Simulation summary

SCAN gives Cu6TaVZn4 in I4/mmm (remark: doubtful: it includes the strain energy of another functional's geometry) an enthalpy of mixing ΔH_mix from the P4/mmm end members TaCu3Zn2 and VCu3Zn2 of -2.008 meV atom⁻¹.